First-principles data

- MgBeSe2 [No. 122]: DFT-r2SCAN E_f -1.16 eV/atom
- KCu2NbSe4 [No. 40]: DFT-r2SCAN crystal density 4.56 g cm⁻³, decomposition energy (negative if stable) -2 meV/atom, cohesive energy E_c 4.02 eV/atom
- ordered Cd0.8Zn0.2S [No. 160]: DFT-r2SCAN high-frequency dielectric constant ε_∞ (r2SCAN) 5.51
- BiScS3 [No. 161], (0001) face: r²SCAN+rVV10 surface energy σ 0.69 J/m²
- RbPrO2 [No. 166], (0001) face: DFT-r2SCAN surface energy σ 0.56 J/m²
- gamma2-AuZn3: DFT-r2SCAN v_F (rms) 6.79 10⁵ m/s
- NiV2Te2O10 [P-1]: Boltzmann equation in the hybrid HSE06 off-diagonal fraction κ_OD/κ_L at room temperature from phonon Boltzmann transport at the HSE06 level 14.46 %, avg. phonon linewidth/frequency (300 K, BTE, HSE06) 2.84 %
- TiSe3 [No. 11], (001) face: r²SCAN+rVV10 ionization potential (IP) 5.09 eV
- Sr3GaP3 [No. 64]: r²SCAN+rVV10 magnetization M 0.00 μB per atom
- Cd5OS4 [No. 82]: DFT-r2SCAN magnetization M 0.00 μB per atom
- BaTbSb [No. 139]: DFT-r2SCAN (remark: 4f moments left out) magnetization M 0.29 μB per atom
- Ag3O [No. 162], (2-1-11) face: DFT-r2SCAN work function Φ 4.96 eV
- Hf2CuGe4 [No. 63]: DFT-r2SCAN a* minus b* in the CIE L*a*b* colour space -5.7
- AlTa2O6 [No. 136]: DFT-HSE06 high-frequency dielectric constant ε_∞ 5.84, lowest zone-center optical phonon frequency 88 cm^-1, maximum phonon frequency ω_max at Γ (with NAC) 856 cm^-1
- Ti3TlN [No. 221]: DFT-r2SCAN flat-surface solar absorptance 47 %, visible light transmission (VLT) at 10 nm film thickness 20 %, −ε_1/ε_2 at 633 nm 0.00, optical reflectivity at a wavelength of 633 nm 45 %
- SrLaTa2O3N3 [No. 1]: DFT-HSE06 E_f -2.24 eV/atom